| Crystal | Space group | Method | Result |
|---|---|---|---|
| Ba2SrNa | Cmmm | r²SCAN | density 2.765 g/cm³; mean distance to the nearest neighbour 4.186 Å; lattice constant a 6.325 Å; lattice constant b 6.329 Å; lattice constant c 11.56 Å; mean distance from the Na site to its 14 nearest neighbours 4.441 Å |
| Ge2NbSi2Ti3 | Pm | r²SCAN | density 5.862 g/cm³; mean distance to the nearest neighbour 2.514 Å; lattice constant a 5.070 Å; lattice constant b 3.652 Å; lattice constant c 7.158 Å; β of the conventional cell 110.6 ° |
| Al2As3GaInSb | Cm | GGA-PBEsol | density 5.914 g/cm³; mean distance to the nearest neighbour 2.660 Å; lattice constant a 13.21 Å; lattice constant b 3.785 Å; lattice constant c 6.697 Å; β of the conventional cell 101.2 ° |
| HfP6Sc3Zr2 | C2/m | r²SCAN | density 5.107 g/cm³; mean distance to the nearest neighbour 2.634 Å; lattice constant a 6.466 Å; lattice constant b 11.19 Å; lattice constant c 6.495 Å; β of the conventional cell 109.4 ° |